r²SCAN gives a Ga atom (bonded to 4 O; 3.74 Å from the defect) at an O vacancy (charge 0; the missing O was bonded to 3 Ga; nearest metals Ga at 1.6 Å, Ga at 1.6 Å, Ga at 2.7 Å, Ga at 3.1 Å and Ga at 3.6 Å) in a-Ga<sub>2</sub>O<sub>3</sub> (remark: such values missed their lab check; a learned potential made the glass) a quadrupole coupling C_Q of ⁷¹Ga of -10.2 MHz and a field-gradient asymmetry η of 0.79.